First-principles data

Crystal; System; Theory; Lower end of the Mo–Mo bond-length range [angstrom]; Longest Mo–Mo bond length [angstrom]; Interatomic distance of the Mo-N bond (substrate to adsorbate) [angstrom]; Interatomic distance of the Mo-C bond (substrate to adsorbate) [angstrom]
pristine Mo(110); "surface Mo atom (bonded to 10 Mo, and to N and C of the adsorbate; 0.1 Å above the adsorbate-free surface's top heavy atom) beside intact adsorbed 1,2,4-triazole, coverage 0.89 per nm²"; r2SCAN+rVV10; 2.70; 3.25; 2.12; 2.42